Computed values

hexagonal La2O3, gallium at an interstitial site (Ga_i), in the energetically most favorable arrangement on its migration route by DD-r2SCAN (remark: a rival form or path lies close; not checked against measurements) → lowest principal elastic dipole moment at charge +1 and EF = Ev (positive sign: defect expands the lattice) 8.7 eV, intermediate principal component of the defect elastic dipole in charge state +1, Fermi energy at the valence-band maximum, positive for a defect that expands the host 9.1 eV, maximum principal elastic dipole, charge +1, EF − E_VBM = 0 (positive for expansion) 17.9 eV